DFT results

| Formula | Symmetry | Method | Remark | Electron effective mass [m_e] |
|---|---|---|---|---|
| Zr$_{2}$CaSO$_{8}$ | Cmmm, orthorhombic | DFT (PBEsol) | - | 0.91 |
| Al$_{6}$NP$_{5}$ | Pmm2, orthorhombic | DFT (PBEsol) | doubtful: the gap is so narrow that the bands may be inverted | 0.23 |
| Ca$_{2}$SbI | R$\bar{3}$m, rhombohedral | DFT-LDA | - | 0.35 |
| AuGaO$_{3}$ | Cmmm, orthorhombic | DFT-LDA | doubtful | 1.64 |